SrCaZr2O6 [Pmm2] | PBE | theoretical lowest direct bandgap 3.637 eV
Cs2IBr [Fm-3m], +0.8% biaxial strain in the (001) plane | PBEsol | wavenumber of the lowest-lying optical phonon at the Brillouin zone centre (negative if imaginary) 51.87 1/cm | mean electronic dielectric constant ε$_∞$ 3.290